WGe2 in I4/mmm, (110) surface, 7.0 Å film by RPBE → work function φ 4.1 eV